DFT results

Formula  Space group  Theory  Remark  Excess enthalpy over a mechanical mixture of P-1 Al2Si4O11 and P-1 Al2Sn4O11 [meV per atom]
Sn2Al2Si2O11  P-1, #2  PBEsol+D3(BJ)  doubtful: it includes the strain energy of another functional's geometry  134.7
Al2SnSi3O11  P1  r²SCAN+D3(BJ)  doubtful: the cell and its end members may not have kept one structure  74.95